{"formula": "wurtzite cadmium sulphide", "case": "argon interstitial defect (Ar_i)", "xc": "HSE06 hybrid DFT", "remark": "a lower state may be missing; this method missed its lab check", "only stable charge state [e]": 0.00}